| crystal | symmetry | case | theory | remark | result |
|---|---|---|---|---|---|
| RuSi | Pm-3m | Pt on Si's site | RPBE + defect scattering theory | not checked against measurements; spin-orbit coupling would change it | residual resistivity in the dilute limit 32.5 μΩ cm per at.% |
| model SiOCH: methylated a-SiO₂, 2.8 Si-CH₃ nm⁻², 1.4 OH nm⁻² | - | reaction O-[C5H10F3Si]* + Ru(EtCp)2 → O-Ru(EtCp)* + [C5H10F3Si]EtCp (Ru(EtCp)2 = bis(ethylcyclopentadienyl)ruthenium) at a full inhibitor layer of (dimethylamino)dimethyl(3,3,3-trifluoropropyl)silane (bound by SiMe2(C2H4CF3)(NMe2) + H* → SiC5H10F3* + C2H7N; 0.7 per nm²), 1.45 nm² slab cell, gas phase at 10 Pa | transition-state theory on ωB97M-V//r²SCAN+rVV10 | not checked against measurements; a higher saddle may lie on the way; from a constrained structure, not a true saddle; one patch of a glass that a learned potential made; the slab may have a lower form; with estimated vibrations | log10 of the rate constant of the reaction from the adsorbed state in s⁻¹ (250 °C) -19.9 |
| bcc W(100) surface with randomly deposited N at a coverage of 8.1 atoms/nm² after annealing | - | averaged over 2 configurations, surface cell area 161 Å² | LAK + Boltzmann transport | the same calculation in r2SCAN missed its lab check; the bare face reconstructs in this cell | diffuseness 1 - p of electron scattering (share of drift momentum lost, 0 if specular) 0.866; added resistivity times thickness per surface of a thick film 19.86 μΩ cm nm |
| oxygen adatom on the clean MgO (100) surface | - | θ = 0.71 nm⁻² | RPBE-D3//r²SCAN+rVV10 | not checked against measurements | adsorption energy (negative if bound) -2.06 eV; adsorption energy (against half a free O2 molecule) 0.83 eV |
| (Ga2Al)≡N• dangling bond near the Si₃N₄/polar Al₀.₂₅Ga₀.₇₅N interfaces | - | 0.8 Å into the Al0.25Ga0.75N from interface 2, the N face, (000-1), of Al0.25Ga0.75N against Si3N4, total charge 0, reaction: N• + H2 → N-H + H | LC-ωPBE | one path at one site in one model; the released atom ends up bonded, not free; more than one step, with one saddle converged; not checked against measurements | energy of the transition state relative to the neutral dangling bond alone and H2 in the gas 0.61 eV |
| one oxygen atom introduced into the amorphous TaC structure | - | single supercell, lowest-energy position, d(Ta) = 2.02, 2.09, 2.10, 2.10 Å | DFT-r2SCAN | a most stable site has a host atom moved to another place, and a lower one may have been missed; a learned potential made the glass | vibrational frequency of O in the fixed host (lowest of three modes) 496 cm⁻¹; vibrational frequency of O in the fixed host (middle of three modes) 531 cm⁻¹; vibrational frequency of O in the fixed host (highest of three modes) 644 cm⁻¹ |
| gaseous PbMe2 | - | name: dimethyllead | ωB97X-D3(BJ) | - | Pb-C distance (center to ligand) 2.264 Å; C-Pb-C angle 91 degrees |
| In-Ga-Zn oxide (amorphous, 1:1:2 metal atomic ratio) | - | O atom (bonded to 4 Zn; 3.04 Å from the defect) at an O vacancy holding one H (charge +1; as H on metal; the missing O was bonded to 2 In and 2 Zn; nearest metals Zn at 1.8 Å, In at 2.1 Å, In at 2.3 Å, Zn at 2.5 Å and In at 3.1 Å) | DFT-r2SCAN | not checked against measurements; a learned potential made the glass; without the cell's charged background, about 0.2 eV higher per unit of positive charge; with the core hole its sign may differ | initial-state O 1s binding-energy shift (relative to its element's mean in the defect-free film) 0.07 eV; initial-state O 1s binding-energy shift (relative to the same atom without the defect) 0.07 eV |
| slab model of the orthorhombic Pca21 ZrO₂ (101) surface (free-standing, 8 cation layers) | - | 37 Å² surface cell with 3 O chemisorbed on each side in a peroxide configuration, polar along [001] | r²SCAN+rVV10 | not checked against measurements | mean bond length in cation layer 1 (counted from the polarization's positive face) 2.151 Å; mean bond length in cation layer 2 (counted from the polarization's positive face) 2.150 Å; mean bond length in cation layer 3 (counted from the polarization's positive face) 2.134 Å; mean bond length in cation layer 4 (counted from the polarization's positive face) 2.120 Å; mean bond length in cation layer 5 (counted from the polarization's positive face) 2.132 Å; mean bond length in cation layer 6 (counted from the polarization's positive face) 2.156 Å |
| BN | F-43m | interstitial N, in its lowest form at each charge | DFT-r2SCAN | not checked against measurements | lowest principal value of the elastic dipole (positive if it expands the crystal) (charge -1, Fermi level at the valence band top) 18.0 eV; middle principal value of the elastic dipole (positive if it expands the crystal) (charge -1, Fermi level at the valence band top) 18.0 eV; highest principal value of the elastic dipole (positive if it expands the crystal) (charge -1, Fermi level at the valence band top) 49.9 eV |
| gas-phase dissociation ZrCl3(acac) → ZrCl3 + acac | - | acac: acetylacetonato | B2GP-PLYP-D3(BJ)//ωB97X-D3(BJ) | not checked against measurements | bond dissociation energy at 0 K 5.38 eV |
| surface-bound SiBr₂Cl₂ on silicon-terminated NbSi₂(101̄2) | - | - | detailed balance with unit sticking on r²SCAN+rVV10//rev-vdW-DF2 | the same calculation in rev-vdW-DF2 missed its lab check on binding energies | log10 of the desorption rate constant in s⁻¹ (200 °C) 12.5; log10 of the desorption rate constant in s⁻¹ (300 °C) 13.2; log10 of the desorption rate constant in s⁻¹ (400 °C) 13.7 |
| wurtzite aluminium nitride | - | vanadium on the Al site, charge state 0, 2 unpaired spins, defect concentration 1e20 cm⁻³, at 300 K in the relaxation time approximation | r²SCAN + T-matrix and Boltzmann transport | this method missed its lab check; leaves out scattering by the defect's spin or reorientation | phonon frequency (below which 50% of the heat is carried) 3.6 THz; phonon mean free path (below which 50% of the heat is carried) 440 nm |
| single F-for-O substitution in amorphous-phase InGaZnO₄ | - | fourfold O site in the pristine host with Zn at 1.97 Å and In at 2.06, 2.20 and 2.21 Å, EF = EC, ½F₂ and ½O₂ as references | HSE06 (relaxed in HSE06) | a learned potential made the glass; not checked against measurements; one site in one model | formation energy (charge +1) -0.32 eV |
| wurtzite-type AlN with calcium substituted on 8.33% and hafnium on 8.33% of the cation sites | - | (0001) thin film under 0% biaxial strain, one quasirandom Al₄₀Ca₄Hf₄N₄₈ supercell | DFT-r2SCAN | the same calculation in HSE06 missed its lab check | calculated band gap (counting any defect levels) 2.91 eV |
| Ti–N bond cleavage in Ti(OH)₃-NHTi(OH)₃ (a cluster model of the oxidized titanium nitride surface) by Cl⁻ in aqueous solution | - | pathway with the entering group first bound to the metal, at 1 M etchant with 3 more explicit waters | r²SCAN-D4/SMD//B3LYP-D4 | this method missed its lab check; a lower path may exist; the metal has fewer neighbors than in many solids, so may react far more easily than its film; the metal may hold too few waters; ωB97M-V's barriers on metals are below measured ones; forms with a further bridge, which can be much lower, were left out | Gibbs energy barrier at 25 °C (largest rise from the reactants or any minimum reached first) 94.2 kJ/mol; log10 of the Eyring rate per bond in s⁻¹ (25 °C, 1 mol/L of etchant) -3.7 |
| In-Ga-Zn oxide (amorphous, 2:1:2 metal atomic ratio) | - | O atom (bonded to 1 In, 1 Ga and 2 Zn; to 1 In, 1 Ga and 1 Zn without the defect; 3.28 Å from the defect) at an O vacancy holding one H (charge -1; as H on metal; the missing O was bonded to 3 In and 1 Ga; nearest metals Ga at 1.6 Å, In at 2.2 Å, In at 2.4 Å, In at 2.5 Å and Ga at 3.4 Å) | HSE06 on r²SCAN geometries | such values missed their lab check; a learned potential made the glass; the structure isn't a minimum in HSE06; it may ionize in a larger cell; metals trap two of the electrons, and in HSE06 such forms are almost never as stable as charge +1 | quadrupole coupling C_Q of ¹⁷O 3.68 MHz |
| wurtzite Al₀.₆₇Sc₀.₃₃N alloyed with Mg at 2.08% of the metal sites and O at 2.08% of the non-metal sites | - | zero pressure, one Al₃₁Sc₁₆MgN₄₇O SQS | r²SCAN+rVV10 | this method missed its lab check | optical permittivity perpendicular to c 4.94; optical permittivity along c 5.18 |
| gaseous SeCl(NHMe) | - | - | PBE0-D3(BJ) | - | dipole moment 2.63 D; HOMO energy -6.65 eV; calculated HOMO-LUMO gap 4.90 eV; zero-point energy 147.4 kJ/mol; standard entropy at 298 K 334 J/(mol K); harmonic wavenumber of the strongest infrared band 586 cm-1 |
| interstitially incorporated Ta in amorphous Ta₇₅Si₂₅ | - | largest interstitial voids as initial sites, relaxed, arithmetic mean over sites | PBEsol on r²SCAN geometries | the same calculation in r2SCAN missed its lab check; a learned potential made the glass; some hops don't start from their lowest state; other atoms move most in some hops; single hops understate the barrier to diffusion | barrier of the easiest single hop 1.72 eV; solution energy at the easiest hop's saddle (against bulk Ta) 3.19 eV |
| diamond cubic elemental silicon | Fd3̄m | Zr diffusing interstitially, path: the lowest for long-range travel, charge +1 | DFT-r2SCAN | a change of spin could lower the barrier; this method missed its lab check | lowest principal value of the saddle's elastic dipole less the ground state's orientation average (positive if it expands the crystal) -4.8 eV; middle principal value of the saddle's elastic dipole less the ground state's orientation average (positive if it expands the crystal) 7.6 eV; highest principal value of the saddle's elastic dipole less the ground state's orientation average (positive if it expands the crystal) 11.5 eV |
| B in place of one Ti atom 2.2 Å below the TiN(100) surface | - | B moves off-site on relaxation | RPBE on rescaled rev-vdW-DF2 geometries | the same calculation in rev-vdW-DF2 missed its lab check on pure metals; run without spin, though it may be magnetic; reference state: run without spin, though it may be magnetic | segregation energy (from the like site 4.2 Å deep, negative if this site is favored) 0.09 eV |
| a Si dangling bond (backed by two Si and one Ge) near the interface of SiO2 on Si0.75Ge0.25(110) strained to Si | - | 0.9 Å into the Si0.75Ge0.25 from interface 2 | TASK | one site in one model; the same calculation in HSE06 failed its lab check on Si and SiC | effective correlation energy U (charge 0) 1.03 eV |
| O-covered fluorite NiSi₂(111) (Si-terminated substrate, 4.0 adatoms per nm², randomly placed and annealed) | - | mean (n = 2), as-cut d12 = 0.78 Å from top layer to next (Ni) layer, surface cell A = 151 Å² | PBEsol + Boltzmann transport | the same calculation in r2SCAN missed its lab check on pure metals | diffuseness 1 - p of electron scattering (share of drift momentum lost, 0 if specular) 0.722; added resistivity times thickness per surface of a thick film 20.46 μΩ cm nm |
| CH₂CH_ad → CH₂C_ad + H_ad on IrSi (011) (Si-terminated, axes b < a < c) | - | - | optB88-vdW//rev-vdW-DF2 | not checked against measurements | reaction energy (each species adsorbed separately) 0.41 eV |
| gaseous LaCl2Br | - | name: bromodichlorolanthanum | r²SCAN-D4//ωB97X-D3(BJ) | not checked against measurements | adiabatic ionization energy 9.55 eV; vertical electron affinity 1.48 eV; adiabatic electron affinity 1.54 eV; anion vertical detachment energy 1.67 eV |
| *CH₃CH(CH₃)O → *CH₃C(CH₃)O + *H over Cu(111) | - | - | RPBE//rev-vdW-DF2 | - | activation barrier from the adsorbed reactant 1.15 eV |
| an extra Ir atom in amorphous W36Si14N50 | - | relaxed from the largest voids, mean over sites | RPBE on r²SCAN geometries | not checked against measurements; a learned potential made the glass; the glass settled further at some sites | solution energy (against bulk Ir) 0.69 eV |
| the Σ3 (110) twist grain boundary in CsCl-type RuAl | - | - | LAK + Landauer transport | the same calculation in r2SCAN missed its lab check on pure metals' clean boundaries | specific resistance 1.09 fΩ m²; mean electron reflection probability 59.7 %; Landauer conductance per area 0.5477 ×10¹⁵ S/m² |
| bixbyite diindium trioxide | - | Zr on the In site (Zr_In), charge +1, on the In site with 6 O at 2.13 to 2.23 Å, atom: In with 6 O at 2.16 to 2.24 Å, 3.4 Å from the defect | r²SCAN ΔSCF | such values missed their lab check, which had only other elements | core-level In 3d binding-energy shift (relative to the same site in the perfect crystal) 0.44 eV; core-level In 3d binding-energy shift (relative to the mean over In's sites in the perfect crystal) 0.40 eV; initial-state part of the In 3d shift (relative to the same site in the perfect crystal) 0.44 eV; final-state (screening) part of the In 3d shift (relative to the same site in the perfect crystal) 0.00 eV |
| N at an interstitial site in the Σ9(114)[11̄0] symmetric tilt grain boundary of bcc Mo | - | 36-site bicrystal, 4.5 Å wide at its narrowest, GBs every 14 Å, one N atom per 0.21 nm² of GB, strained along the GB normal at 0 K with lateral lattice constants fixed, ε = 0 at the pristine bicrystal length, positive = tensile | RPBE | - | normal stress (at 0% strain) -3.6 GPa; normal stress (at 3% strain) 7.5 GPa; normal stress (at 6% strain) 16.1 GPa; normal stress (at 9% strain) 22.5 GPa; normal stress (at 10.5% strain) 25.1 GPa; normal stress (at 11.25% strain) 26.2 GPa |
| gas-phase reaction SiH3(OSiMe3) → SiH2 + SiMe3(OH) | - | - | r²SCAN-D4//PBE0-D3(BJ) | not checked against measurements; the saddle lies below the separated products | activation enthalpy at 298 K (one step) 318.2 kJ/mol |